Calculated properties

thorium heptaphosphide(010) surface (space group P2₁2₁2₁), P-terminated, with half a plane of P and 3 P beneath
functional: DFT-r2SCAN
E_surf: 0.73 J m⁻²